Computed values

compound & symmetry & case & expt. & method & remark & result \\
\hline
(10$\bar{1}$2) Hf$_5$Si$_3$ surface & P6$_3$/mcm, hexagonal & - & - & r2SCAN+rVV10 & - & E$_{surf}$ 2.28 J m-2 \\
Mg6GaGe2 & Immm & - & - & r2SCAN & - & atomic volume 21.8 Å^3/atom \\
Mg8MnSc15O32 & C2/m & - & - & PBE0 & - & atomic volume 11.8 Å^3/atom \\
Sr8As5Te & I-4 & (130) surface & - & r2SCAN+rVV10 & - & E$_{surf}$ 0.74 J m-2 \\
Rb$_2$TcI$_4$Br$_2$ & I4/mmm, tetragonal & - & - & r2SCAN+rVV10 & - & ρ 4.68 g/cm3; E$_{hull}$ (compound itself excluded from the hull) 7 meV atom⁻¹; cohesive energy 2.95 eV per atom \\
monoclinic hafnium tetrafluoride & - & - & - & r2SCAN & - & computed energy band gap 6.10 eV \\
Rh$_2$GeAs & Pmc2$_1$, orthorhombic & - & - & r2SCAN & - & B$_0$ 178 GPa \\
(21$\bar{3}$4) Sc$_3$GaO$_6$ surface & R$\bar{3}$, rhombohedral & - & - & r2SCAN & - & ionization energy 5.66 eV \\
zinc-blende gallium nitride & F$\bar{4}$3m, cubic & without spin polarization & GaN (P63mc): cohesive energy = 4.458 eV per atom (atomization energy per formula unit); GaN (zincblende, F-43m): density = 6.095 g/cm³ & r2SCAN+rVV10 & - & ρ 6.12 g/cm3; cohesive energy 4.59 eV per atom \\
uranium dodecaboride (UB$_{12}$) & Fm$\bar{3}$m, cubic & - & density = 5.86 g/cm³ & r2SCAN & - & ρ 5.91 g/cm3; E$_{hull}$ (compound itself excluded from the hull) -62 meV atom⁻¹; cohesive energy 6.41 eV per atom; density of states at the Fermi level 0.24 per eV per atom \\
cubic cesium calcium bromide & - & - & - & HSE06 & - & computed energy band gap 5.72 eV \\
MgGa2SiN4 & I-42m & (110) surface & - & r2SCAN & - & E$_{surf}$ 2.15 J m-2 \\
Ni$_2$CuSi$_4$ & R$\bar{3}$m, rhombohedral & - & - & r2SCAN & - & shear modulus G 67 GPa; Young's modulus 174 GPa \\
Hf$_3$TaN$_2$ & Cmcm, orthorhombic & - & - & r2SCAN & - & ρ 13.93 g/cm3; E$_{hull}$ (compound itself excluded from the hull) 106 meV atom⁻¹; cohesive energy 7.38 eV per atom; density of states at the Fermi level 0.34 per eV per atom \\
Hf$_2$Mn & Fd$\bar{3}$m, cubic & without spin polarization & - & r2SCAN & - & shear modulus G 61.5 GPa; Young's modulus 162 GPa \\
(101) ScPtAl$_5$ surface & P4/mmm, tetragonal & - & - & r2SCAN & - & E$_{surf}$ 1.40 J m-2 \\
tetragonal zinc phosphide & - & - & density = 4.55 g/cm³ (tetragonal D5_9 type) & r2SCAN & - & ρ 4.69 g/cm3; E$_{hull}$ (compound itself excluded from the hull) -72 meV atom⁻¹; cohesive energy 2.51 eV per atom \\
Sr$_2$Ag$_2$Al & Immm, orthorhombic & neutral Sr vacancy (VSr) & - & r2SCAN & - & total magnetic moment change ΔM upon vacancy formation 0.00 μB \\
(21$\bar{3}$1) TmAgPb surface & P$\bar{6}$2m, hexagonal & - & - & r2SCAN & - & E$_{surf}$ 1.02 J m-2 \\
HfNbC & Pmn2$_1$, orthorhombic & - & - & PBEsol & - & atomic volume 14.9 Å^3/atom \\
bismuth diselenide (BiSe$_2$) & R$\bar{3}$m, rhombohedral & (11$\bar{2}$3) face & - & r2SCAN+D4 & perhaps lowered by a distortion & E$_{surf}$ 0.11 J m-2 \\
Mg$_3$HgSe$_4$ & P$\bar{4}$3m, cubic & neutral Hg vacancy (VHg), at the Hg-rich extreme & - & r2SCAN+rVV10 & - & formation energy E$_f$ 3.28 eV \\
Pd$_8$InSb$_2$ & C2/m, monoclinic & - & - & r2SCAN & - & ρ 10.91 g/cm3; E$_{hull}$ (compound itself excluded from the hull) 43 meV atom⁻¹; cohesive energy 4.10 eV per atom; density of states at the Fermi level 0.37 per eV per atom \\
Fe$_2$Co$_2$Al$_7$ & C2/m, monoclinic & - & - & r2SCAN & - & shear modulus G 90 GPa; Young's modulus 222 GPa \\
Sb$_2$Si$_3$O$_9$ & P6$_3$/m, hexagonal & scheme: MBD-FI, parts: layers & - & HSE06+MBD-FI (on r2SCAN+D4's structures) & - & interlayer binding energy (HSE06+MBD-FI) 35.54 meV Å⁻² \\
Zr$_2$ZnN & Cmcm, orthorhombic & - & - & r2SCAN & - & ρ 6.97 g/cm3; E$_{hull}$ (compound itself excluded from the hull) 27 meV atom⁻¹; cohesive energy 5.56 eV per atom; density of states at the Fermi level 0.48 per eV per atom \\
Rb$_2$CrS$_3$ & C2/c, monoclinic & - & - & r2SCAN+rVV10 & - & elongation of the Wulff polyhedron 1.05; flatness of the minimum-surface-energy crystal shape 1.46; percentage area of the main crystallographic form in the equilibrium habit 35 %; area-weighted mean surface energy from the Wulff construction 0.31 J m-2; formation energy of a 5 nm nanoparticle -1.100 eV per atom; sphericity Ψ of the equilibrium particle shape 0.90 \\
(331) TiIr$_7$ surface & Fm$\bar{3}$m, cubic & - & - & r2SCAN & - & E$_{surf}$ 2.95 J m-2 \\
In$_2$SnS & I$\bar{4}$2d, tetragonal & - & - & r2SCAN+rVV10 & - & formation enthalpy -0.29 eV per atom \\
GaAlN$_2$ & Pmc2$_1$, orthorhombic & - & - & r2SCAN & - & magnetic moment per atom 0.00 μB/atom \\
(010) NaSrFe$_4$As$_4$ surface & Cmmm, orthorhombic & - & - & r2SCAN & on (010), with the saddle 0.42 eV below the gas & energy barrier for dissociating gaseous H$_2$O on the surface (r²SCAN) 0.00 eV \\
thortveitite-type scandium pyrogermanate & - & N interstitial defect ($\mathrm{N_{i}}$) & - & r2SCAN & - & volume occupied by a single inserted N atom 1.7 Å³; change in the cell's net magnetic moment due to a single nitrogen interstitial 1 μB \\